{"formula": "OH-terminated α-cristobalite SiO2(101) with 4.9 OH nm⁻² as single silanols", "case": "reaction O-SiH2(NHtBu)* + N2O → O-SiH(NHtBu)(OH)* + N2 (oxidant's insertion; following O-H* + SiH2(NHtBu)2 → O-SiH2(NHtBu)* + tBuNH2; the grafted Si is bonded to one O of the surface), lateral cell size 1.63 nm²", "xc": "HSE06-D3(BJ)//r2SCAN+rVV10", "remark": "not checked against measurements; a lower path may exist", "activation barrier (from the adsorbed state) [eV]": 2.22, "transition-state energy (relative to the separated reactants) [eV]": 1.94, "reverse barrier (from the adsorbed products) [eV]": 6.38, "overall barrier (largest rise from any state to a later one, desorption included) [eV]": 2.22}